## the aqueous cleavage of the Ge-O bond of Ge(OH)3-OH by HF with H3O⁺, 3 further explicit waters, etchant at 1 mol/L, its parts already together, associative path
ωB97M-V/SMD//B3LYP-D4 results
remark: this method missed its lab check
ΔE_elec of TS1 (Ge–F formation, 2 H transfers) vs. separated reactants: -30.8 kJ mol⁻¹
relative electronic energy of the adduct intermediate (separated reactants set to zero): -78.1 kJ mol⁻¹
ΔE(TS2, Ge–O cleavage) relative to separated reactants: -52.6 kJ mol⁻¹

## O vacancy near the interface of amorphous Al2O3 on one-layer WSe2, site in the amorphous Al2O3 film, 2.1 Å off interface 2, CN = 3 (Al)
HSE06+D3(BJ) results
remark: one site in one model; this method missed its lab check
a_iso (27Al, atom with the most spin, q = +1): 446.6 MHz

## monoclinic As2Se3 [P21/c], interstitial Pt, with the pure elements as reservoirs
rev-vdW-DF2 with HSE06 band edges results
remark: a lower state may be missing; not checked against measurements
formation energy for E_F in the middle of the band gap: 0.43 eV
most stable charge state with the Fermi level at midgap: 0.00 e

## gaseous B2(OH)4, name: tetrahydroxydiboron
G0W0@ωB97X-D3(BJ)//ωB97X-D3(BJ) results
ionisation energy of occupied level 7, counted from the highest, degenerate levels grouped: 15.4 eV
ionisation energy of occupied level 8, counted from the highest, degenerate levels grouped: 18.6 eV
ionisation energy of occupied level 9, counted from the highest, degenerate levels grouped: 19.2 eV
ionisation energy of occupied level 10, counted from the highest, degenerate levels grouped: 19.7 eV